low quartz (SiO₂), Liᵢ, M_tot = 1 μ_B at q = 0, M_tot = 0 μ_B at q = -1
functional: HSE
remark: one charge is never the lowest (negative U); such energies were too low in their lab check
vertical electron photoionization energy of the defect in charge state -1: 4.00 eV
vertical emission energy for radiative capture of a hole by the defect in charge state -1: 3.82 eV

bare Mo(110), reaction MoCl5 → MoCl4* + Cl* at a full inhibitor layer of butylamine (bound by BuNH2 → C4H10N* + ½ H2; 5.9 per nm²), less one molecule per cell,, 1.54 nm² cell
functional: rev-vdW-DF2//r2SCAN+rVV10
remark: not checked against measurements; other bonds change too
energy of the adsorbed products relative to the separated reactants: -4.90 eV

amorphous Si₃N₄ surface with 4.3 NH₂ and 4.3 NH groups per nm², F atom (bonded to Si of the surface; accepting an H bond from F) of reacted NF3 (split into N2 (with N from the slab, with no bond to the surface), 2 × F (on Si) and HF (with H from the slab, with no bond to the surface)), adsorbed at a surface density of 0.86 × 10¹⁴ per cm²
functional: r2SCAN+rVV10
remark: one small patch, and a learned potential made the glass; the surface is metastable, as it has a lower form; other products may be lower
distance from adsorbate F to the bonded surface Si atom: 1.75 Å
r(H···A) as hydrogen-bond acceptor from F–H: 1.48 Å
perpendicular height above the outermost heavy atom of the adsorbate-free substrate: -1.4 Å

amorphous form of Ga₂O₃, Ga atom (neighbours O at 1.87, 1.90, 1.92, 1.93 and 2.25 Å; nearest metal Ga at 3.01 Å; 3.04 Å from the defect) at interstitial H (charge 0; as H on metal; nearest metals Ga at 1.8 Å, Ga at 2.5 Å, Ga at 2.5 Å, Ga at 2.8 Å and Ga at 3.0 Å)
functional: HSE06 on r2SCAN geometries
remark: a learned potential made the glass; this form is never the stable one in HSE06
s-projected atomic spin population (PAW sphere): -0.001 electrons
α minus β p-electron population in the atom's PAW sphere: -0.001 electrons
d spin density integrated over the atom's PAW sphere: 0.000 electrons

amorphous In-Ga-Zn oxide (In:Ga:Zn = 3:1:1), In atom (bonded to 6 O; 3.89 Å from the defect) at interstitial H (charge +1; as a hydroxyl; nearest metals In at 2.6 Å, In at 2.6 Å, In at 3.0 Å, Ga at 3.2 Å and In at 3.8 Å)
functional: r²SCAN
remark: such values missed their lab check, which had only other elements; a learned potential made the glass
¹¹⁵In C_Q: -241 MHz
asymmetry ηQ of the quadrupole coupling tensor: 0.47

clean α-Al₂O₃(0001) slab, intact adsorbed aniline, adsorbed at a surface density of 0.73 × 10¹⁴ per cm²
functional: r2SCAN on r2SCAN+rVV10 geometries
ΔE_vac relative to the adsorbate-free surface: -0.88 eV

layered hexagonal AlN alloyed with Gd (33.3% of the cation sublattice), flat layers imposed, Al₃₂Gd₁₆N₄₈ SQS supercell, one configuration, coherent with wurtzite (0001) at +3% biaxial strain
functional: HSE06 on r2SCAN+rVV10 geometries
remark: this method missed its lab check; 4f levels left out
calculated band gap (counting any defect levels): 2.36 eV

interstitial H near the interface of amorphous SiO2 on amorphous InGaZnO4 (model 2), 0.4 Å into the amorphous SiO2 from interface 2, bonded to 1 O at charge +1, bonded to 1 Zn at charge -1
functional: r²SCAN
remark: one site in one model; one charge is only metastable; the H stays a proton, with its electrons on the stack's own atoms; its depth differs with its charge; the same calculation in HSE06 missed its lab check
thermodynamic charge-state transition energy (+1/0) measured from the valence band top of amorphous InGaZnO₄: 3.54 eV

InBa (Cmcm, orthorhombic), r2SCAN-relaxed structure, c < a < b
functional: r2SCAN+SOC
a-axis ρ₀λ figure of merit in the constant-mean-free-path approximation: 58.7 ×10⁻¹⁶ Ω m²
ρλ along the b axis at constant λ: 70.2 ×10⁻¹⁶ Ω m²
c-axis ρ₀λ figure of merit in the constant-mean-free-path approximation: 57.9 ×10⁻¹⁶ Ω m²
resistivity scaling figure of merit ρλ (constant-λ approximation, from orientation-averaged σ): 61.8 ×10⁻¹⁶ Ω m²

extra hydrogen atom in an interstitial position near the boundary between HfO₂/SiO₂ and the (001) face of Si₀.₇₅Ge₀.₂₅ strained to match silicon, 0.7 Å into the amorphous SiO2 from interface 4, the lower (001) face of Si0.75Ge0.25 against SiO2, bonded to 1 O at charge +1, bonded to 1 Si at charge -1
functional: HSE
remark: one site in one model; one charge is only metastable; the defect moves or rebonds away from this site; its depth differs with its charge; this method missed its lab check
(+1/0) charge transition level above the VBM of Si₀.₇₅Ge₀.₂₅: 1.19 eV
depth of the (+1/0) level below the Si₀.₇₅Ge₀.₂₅ conduction band minimum: -0.28 eV
thermodynamic charge-state transition energy (+1/0) measured from the valence band top of amorphous HfO₂: 4.70 eV
energy from the +1/0 transition level up to the amorphous HfO₂ CBM: 0.86 eV
thermodynamic charge-state transition energy (+1/0) measured from the valence band top of amorphous SiO₂: 5.28 eV
energy from the +1/0 transition level up to the amorphous SiO₂ CBM: 2.19 eV

P-4m2 Si₃Ge doped with 1.5×10²¹ cm⁻³ In (4.17% of the Si sites), ordered alloy, periodic array of neutral dopants, site beside 2 Si and 2 Ge, at the undoped r2SCAN lattice, site symmetry mm2, no spin-orbit coupling
functional: LAK on r2SCAN geometries
remark: not checked against measurements; another form is close in energy, and other methods may prefer it
valence-band shift ΔEv relative to the undoped crystal, aligned at the host cores: 0.316 eV
unfolded spectral weight of the valence band maximum: 82 %
indium character of the valence band edge: 10 %
change in CBM energy due to doping, with the host atom cores as reference: 0.082 eV
unfolded weight at the conduction band edge Ec: 97 %
CBM weight on In: 2.4 %

one Fe atom on free-standing graphene with a V1 defect (single C vacancy)
functional: RPBE on r2SCAN+rVV10 geometries
remark: not checked against measurements; an electronic state is unsure; leaving the opening costs more
ΔE‡ for passage through the sheet, relative to the landing site: 2.71 eV